First-principles data

bare w-ZnO(10-10), surface Zn atom (bonded to 3 O, and to S of the adsorbate; 0.1 Å above the adsorbate-free surface's top heavy atom; Zn-O 1.91 to 2.01 Å, Zn-adsorbate S 2.43 Å) beside reacted H2S (split into SH (on Zn) and H (on O)), θ = 0.75 nm⁻²
functional: HSE06 ΔSCF on r2SCAN+rVV10 geometries
remark: its lab check passed, but had no case like this; other products may be lower
ΔBE(Zn 2p3/2) vs. the substrate peak: 0.19 eV